## C10H18Al2N2O12 (C2)
r2SCAN+rVV10 shifted to the HSE06 gap results
long-wavelength limit of the optical refractive index n<sub>∞</sub>: 1.60
optical dielectric constant: 2.56
optical constant n at 589 nm: 1.61
birefringence Δn at long wavelengths: 0.029
Δn(589 nm): 0.029
constringence: 69